DFT results

compound, system, theory, remark, result
amorphous InGaZnO4, "O atom (bonded to 2 In, 1 Ga and 1 Zn at 1.87 to 2.35 Å), defect-free quenched configuration #7", HSE06 on r2SCAN geometries, such values missed their lab check; a learned potential made the glass, ¹⁷O QCC (C_Q) -2.45 MHz
non-crystalline In-Ga oxide of metal composition In:Ga = 1:1, "O atom (bonded to 3 In and 1 Ga; 2.72 Å from the defect) at an O vacancy (charge +2; the missing O was bonded to 3 In and 1 Ga; nearest metals Ga at 2.0 Å, In at 2.3 Å, In at 2.5 Å, In at 2.7 Å and In at 3.3 Å)", DFT (r2SCAN), such values missed their lab check; a learned potential made the glass, ¹⁷O QCC (C_Q) 1.63 MHz; quadrupole asymmetry parameter η 0.89
amorphous 3:1:1 indium-gallium-zinc oxide, "O atom (bonded to 3 In and 1 Zn; 3.68 Å from the defect) at an O vacancy holding one H (charge +1; as H on metal; the missing O was bonded to 1 In and 3 Zn; nearest metals Zn at 2.0 Å, Zn at 2.1 Å, Zn at 2.4 Å, In at 2.5 Å and In at 3.0 Å)", LAK on r2SCAN geometries, such values missed their lab check; a learned potential made the glass, ¹⁷O QCC (C_Q) 1.73 MHz
non-crystalline In-Ga oxide of metal composition In:Ga = 3:1, "O atom (bonded to 1 In and 2 Ga at 1.82 to 2.15 Å) (the lower in coupling of 2 such), defect-free quenched configuration #4", HSE06 on r2SCAN geometries, such values missed their lab check; a learned potential made the glass, ¹⁷O QCC (C_Q) -5.53 MHz
amorphous 1:3:6 indium-gallium-zinc oxide, "O atom (bonded to 1 In, 1 Ga and 2 Zn; 3.83 Å from the defect) at an O vacancy (charge +2; the missing O was bonded to 1 In, 2 Ga and 1 Zn; nearest metals Zn at 2.3 Å, In at 2.6 Å, Ga at 2.8 Å, Ga at 2.9 Å and Ga at 3.1 Å)", HSE06 on r2SCAN geometries, such values missed their lab check; a learned potential made the glass, ¹⁷O QCC (C_Q) 3.91 MHz